First-principles data

Compound  Space group  Case  Theory  Density of states within about 0.4 eV of the Fermi level [states/eV per atom]
MgScAu₄Al₂  R3̄m, no. 166  neutral magnesium vacancy, 32 atoms/cell  HSE06 hybrid DFT  0.319
PtAu₃  Pmmm, no. 47  -  r2SCAN+SOC  0.413